Simulation summary

When the (112̄0) facet of Sr₂YSbO₆ [R3̄, #148] (O termination above O and O, from the bulk band edges) is calculated with DFT-HSE06, the EA is 1.44 eV.